First-principles data

DD-PBE0 run on O interstitial in amorphous InGaZnO4, at a site where it rests at charge 0 as a peroxide ion, with O bonded to Ga at 1.86 Å, Ga at 2.25 Å, and O bonded to Zn at 1.92 Å (remark: a learned potential made the glass; not checked against measurements, and a related check on crystals missed; one site in one model; includes a lasting rearrangement of the glass) finished: (0/−2) defect level below the bottom of the conduction band = 1.68 eV, (0/−2) defect level above the top of the valence band = 1.75 eV